DFT results

According to HISS, Li incorporated on the Hf sublattice in monoclinic hafnium oxide (space group P21/c) (spin-polarized, total moment 3 μB at charge state +2 and 2 μB at charge state +1) (remark: the same atoms are lower as another defect; the spin is unsure; the host also self-traps holes; from an extrapolated curve; such barriers missed their lab check, and real ones can be far lower) has a classical hole trapping barrier from configuration-coordinate potential energy curves, defect charge +1 before capture of 0.07 eV and a nonradiative hole capture barrier in the Marcus approximation, charge state +1 before capture of 0.07 eV.
According to DD-r2SCAN, the N self-interstitial in beta-silicon nitride (space group P63/m) (M_tot = 1 μ_B at q = 0, M_tot = 0 μ_B at q = -1, metastable state at q = -1) (remark: such barriers missed their lab check, and real ones can be far lower) has an Eb,n (classical, CC diagram, q = 0 before capture) of 1.84 eV, an Eb (Marcus), electron capture, q = 0 of 1.48 eV, a classical hole trapping barrier from configuration-coordinate potential energy curves, defect charge -1 before capture of 1.50 eV and a nonradiative hole capture barrier in the Marcus approximation, charge state -1 before capture of 1.42 eV.
At the DFT (r2SCAN) level, Sb on Si's site in α-quartz SiO2 (space group P3221) (net spin 0 μB at charge +1 and 1 μB at charge 0) (remark: one vibration describes it poorly; such barriers missed their lab check, and real ones can be far lower) shows a classical hole trapping barrier from configuration-coordinate potential energy curves, defect charge 0 before capture of 0.15 eV and a nonradiative hole capture barrier in the Marcus approximation, charge state 0 before capture of 0.12 eV.
According to DD-r2SCAN, Co incorporated on the Si sublattice in 4H-silicon carbide (space group P63mc) (Si_h site, net magnetic moment 3 μB at q = 0 and 4 μB at q = -1, not the lowest-energy form but a metastable one at q = 0) (remark: the spin is unsure; from an extrapolated curve; such barriers missed their lab check, and real ones can be far lower) has a classical hole trapping barrier from configuration-coordinate potential energy curves, defect charge -1 before capture of 0.57 eV.